Crystal, Case, Functional, Remark, Result
"SiO2(101) (α-cristobalite, 4.9 single silanols/nm²)", "band of the Si-O stretch of OH bonded to Hf and Si (one mode per cell) at the reacting site after the step Hf-O-H* + TiCl4 → Hf-O-TiCl3* + HCl (earlier: HfCl4 binds at O-H and loses Cl as HCl, then H2O replaces the grafted group's Cl with OH, releasing HCl (three times)), 1.6 nm² cell", r²SCAN+rVV10, "not checked against measurements; the product may have lower forms; less sure, as it couples to atoms that were held", surface-normal component of the infrared intensity per cell 0.5 km/mol
(110)-oriented silicon with hydrogen surface termination outside the reaction site, "band of the bend of SiH bonded to three Si (the lower in wavenumber of 2 such; 2 modes per cell) at the reacting site after the step Si2H6(g) → SiH3* + SiH3* (at two bonded surface atoms (bare Ge and bare Ge)), 1.3 nm² cell", r²SCAN+rVV10, not checked against measurements; the product may have lower forms, surface-normal component of the infrared intensity per cell 1.2 km/mol
amorphous InGaZnO4 with a surface OH density of 6.9 nm⁻², "band of the bend of OH bonded to Ga and In (mixed with the Ga-O stretch of OH bonded to Ga and In; the lower in wavenumber of 2 such; one mode per cell) at the reacting site after the step O-MoO2Cl* + H2O → O-MoO2(OH)* + HCl (earlier: MoO2Cl2 binds at O-H and loses Cl as HCl), 1.2 nm² cell", rev-vdW-DF2, "not checked against measurements; one small patch, and a learned potential made the glass; the product may have lower forms", surface-normal component of the infrared intensity per cell 0.0 km/mol
β-Si3N4(10-10) with 4.5 NH2/nm² and 4.5 NH/nm², "band of the antisymmetric C-H stretch of CH3 bonded to N (the highest in wavenumber of 3 such; 5 modes per cell) at the reacting site after the step N-H* + Hf(NMe2)4 → N-Hf(NMe2)3* + HNMe2, 1.3 nm² cell", DFT (PBEsol), "not checked against measurements; the product may have lower forms; rough, from few k-points", "infrared band strength per cell, summed over the two in-plane axes 110 km/mol"
hydroxylated α-Al2O3(0001) (15.3 bridging OH/nm²), "band of the rock of CH3 bonded to Al (mixed with the bend of OH bonded to two Al; the lower in wavenumber of 2 such; one mode per cell) at the reacting site after the step O-SiMe3* + AlMe3 → O-AlMe2* + SiMe4 (earlier: SiMe3(NMe2) binds at O-H and loses NMe2 as HNMe2), 1.4 nm² cell", r²SCAN+rVV10, "not checked against measurements; the product may have lower forms; less sure, as it couples to atoms that were held", surface-normal component of the infrared intensity per cell 9.6 km/mol
bare W(110), "band of the antisymmetric W-C stretch of C bonded to O, Ru and three W (one mode per cell) at the reacting site after the step Ru(dmbd)(CO)3 → Ru(dmbd)(CO)2* + CO* (dmbd = 2,3-dimethylbutadiene), 1.1 nm² cell", r²SCAN+rVV10, not checked against measurements; the product may have lower forms, surface-normal component of the infrared intensity per cell 1.1 km/mol
"Ir(111) + 1/4 ML O (fcc hollows, 2×2)", "band of the bend of CH bonded to two C and Pt (mixed with the C-C stretch of CH bonded to two C and Pt; the 4th highest in wavenumber of 6 such; one mode per cell) at the reacting site after the step Pt(MeCp)Me3 → C9H15Pt* + H* (Pt(MeCp)Me3 dissociates at a C-H bond of the ring's methyl), 1.0 nm² cell", r²SCAN+rVV10, not checked against measurements; the product may have lower forms, surface-normal component of the infrared intensity per cell 0.0 km/mol
"Si0.5Ge0.5(100), with OH on each dimer's Si and H on its Ge, on alternate sides of the row", "band of the skeletal bend at Mo bonded to Cl and three O (one mode per cell) at the reacting site after the step O-H* + MoO2Cl2 → O-MoO2Cl* + HCl, 1.2 nm² cell", DFT (PBEsol), "not checked against measurements; one random arrangement of the alloy; the product may have lower forms; rough, from few k-points", "infrared band strength per cell, summed over the two in-plane axes 14 km/mol"
bare Mo(110), "band of the antisymmetric deformation of CH3 bonded to three Mo (mixed with the umbrella of CH3 bonded to three Mo; the lower in wavenumber of 2 such; one mode per cell) at the reacting site after the step AlMe2(OiPr) → AlMe(OiPr)* + Me*, 1.1 nm² cell", r²SCAN+rVV10, not checked against measurements; the product may have lower forms, surface-normal component of the infrared intensity per cell 2.2 km/mol
hydroxylated m-HfO2(-111) with 2.3 terminal and 2.3 bridging OH groups per nm², "band of the wag of CH2 bonded to C and Ga (mixed with the rock of CH3 bonded to C; 2 modes per cell) at the reacting site after the step O-H* + GaEt3 → O-GaEt2* + C2H6, 1.3 nm² cell", rev-vdW-DF2, not checked against measurements; the product may have lower forms, surface-normal component of the infrared intensity per cell 0.3 km/mol
clean 2×1-reconstructed Si0.75Ge0.25(001) surface, "band of the rock of AsH2 bonded to Si (one mode per cell) at the reacting site after the step AsH3(g) → AsH2* + H* (at the two atoms of one dimer (bare Si and bare Si)), 2.4 nm² cell", rev-vdW-DF2, not checked against measurements; the product may have lower forms, surface-normal component of the infrared intensity per cell 1.8 km/mol